clean, fully strained Si$_{0.5}$Ge$_{0.5}$(001)-2×1, lattice-matched in plane to Si (strain −2.0%), reaction AsH3(g) → AsH2* + H* (dissociative adsorption; AsH2 goes to the Ge atom and H to the Si atom) at the two atoms of one dimer (bare Si and bare Ge), 2.36 nm² simulation cell | HSE06-D3(BJ)//r²SCAN+rVV10 (remark: not checked against measurements; one random arrangement of the alloy; the adsorbed state is at another site) | precursor-state adsorption energy before reaction (negative = bound) -1.27 eV
hydroxylated m-HfO$_{2}$($\bar{1}$11) with terminal and bridging OH coverages of 2.3 and 2.3 nm⁻², respectively, etch step *Hf + *OH + HCl(g) → *Hf-Cl + H2O(g) (HCl turning OH into H2O), in-plane supercell area: 1.31 nm2 | rev-vdW-DF2//r²SCAN+rVV10 (remark: not checked against measurements) | adsorption energy of the unreacted molecule (negative = exothermic) -0.51 eV | reaction energy from the separated reactants to the separated products, at the best site found -0.41 eV
Si(100)-(2×1) surface with every surface dimer terminated by one H per atom, etch step H2O2(g) → H2O (near the surface, with no covalent bond to it) + O (on the site's own Si and its neighbour Ge), with the surface's Si-Ge (the named bond) parted (the first reaction of H2O2 near the Si-Ge dimer bond of (*Ge)2(*GeH)SiH; Ge in place of three of the site's Si neighbours), in-plane supercell area: 1.18 nm2 | RPBE//r²SCAN+rVV10 (remark: not checked against measurements) | adsorption energy of the unreacted molecule (negative = exothermic) 0.09 eV | reaction energy referenced to the separated reactants -3.92 eV
α-quartz SiO$_{2}$(0001) with 9.7 Q2 silanols (OH groups) per nm², etch step (*O)2SiF2 + H2O(g) → (*O)SiF2(OH) + *OH (H2O breaking the Si-O back bond), in-plane supercell area: 1.44 nm2 | ωB97M-V//r²SCAN+rVV10 (remark: not checked against measurements) | adsorption energy of the unreacted molecule (negative = exothermic) -0.68 eV | reaction energy referenced to the separated reactants -0.31 eV
amorphous InGaZnO$_{4}$ with an OH coverage of 6.9 nm⁻², etch step *In + *OH + HI(g) → *In-I + H2O(g) (HI turning OH into H2O, with its I going to In), in-plane supercell area: 1.16 nm2 | r²SCAN+rVV10 (remark: not checked against measurements; one patch of a glass that a learned potential made; the surface is metastable, as it has a lower form) | adsorption energy of the unreacted molecule (negative = exothermic) -0.48 eV | reaction energy from the separated reactants to the separated products -1.20 eV | reaction energy from the separated reactants to the separated products, at the best site found -1.37 eV | reaction energy from the separated reactants to the adsorbed products, before desorption -1.75 eV
Ru(0001), with a quarter layer of O in hcp hollows (2×2), etch step HBr(g) → Br (on 1 Ru) + H (on 1 O) (HBr splitting its H-Br bond, starting over Ru and O), 1.01 nm² cell | RPBE//r²SCAN+rVV10 (remark: not checked against measurements) | adsorption energy of the unreacted molecule (negative = exothermic) -0.06 eV | reaction energy referenced to the separated reactants -0.59 eV
hydroxylated anatase TiO$_{2}$(001) carrying 4.7 singly coordinated OH per nm², etch step HBr(g) → Br (on 1 Ti) + H (on 1 O) (HBr splitting its H-Br bond, starting over Ti and O), in-plane supercell area: 1.28 nm2 | r²SCAN+rVV10 (remark: not checked against measurements) | adsorption energy of the unreacted molecule (negative = exothermic) -0.29 eV | reaction energy referenced to the separated reactants -0.54 eV
otherwise H-terminated 4H-SiC(000$\bar{1}$) with bilayer steps, reaction SiCl3CH3(g) → SiCl2CH3* + Cl* (dissociative adsorption) at two neighbouring atoms of a step's edge (bare Si and bare Si), 2.62 nm² simulation cell | rev-vdW-DF2//r²SCAN+rVV10 (remark: not checked against measurements; a structure isn't fully relaxed; its electronic state is in doubt) | precursor-state adsorption energy before reaction (negative = bound) -0.43 eV | energy of reaction, from isolated reactants to product -2.85 eV
β-Si3N4(0001) with 6.0 NH2 and 6.0 NH per nm², etch step (*N)2(*NH)Si(OCH3) + H2O(g) → (*N)2Si(OCH3)(OH)···*NH2 (H2O adding across the Si-N back bond (to *NH)), 1.50 nm² cell | r²SCAN+rVV10 (remark: not checked against measurements) | adsorption energy of the pre-reaction complex (negative if exothermic) -0.53 eV | ΔE$_{rxn}$ from isolated reactants to product 0.82 eV
clean Ge(001)-(2×1) surface, ε$_{xx}$ = ε$_{yy}$ = −3.0%, reaction SiH3CH3(g) → SiH2CH3* + H* (dissociative adsorption) at the two atoms of one dimer (bare Ge and bare Ge), 2.41 nm² simulation cell | HSE06-D3(BJ)//r²SCAN+rVV10 (remark: not checked against measurements) | precursor-state adsorption energy before reaction (negative = bound) -0.62 eV | energy of reaction, from isolated reactants to product -1.69 eV
H-passivated Si$_{0.75}$Ge$_{0.25}$(001)-2×1, except at the reaction site, pseudomorphic to Si with −1.0% in-plane strain, reaction Si2H6(g) → SiH3* + SiH3* (dissociative adsorption) at the two atoms of one dimer (bare Ge and bare Ge), 2.36 nm² simulation cell | HSE06-D3(BJ)//r²SCAN+rVV10 (remark: not checked against measurements; one random arrangement of the alloy) | precursor-state adsorption energy before reaction (negative = bound) -0.60 eV | energy of reaction, from isolated reactants to product -2.42 eV
bare Pd(111), etch step HF(g) → F (on 3 Pd) + H (on 3 Pd) (HF breaking its H-F bond), 1.05 nm² cell | rev-vdW-DF2//r²SCAN+rVV10 (remark: not checked against measurements; its electronic state is in doubt) | adsorption energy of the unreacted molecule (negative = exothermic) -0.17 eV | reaction energy referenced to the separated reactants 0.01 eV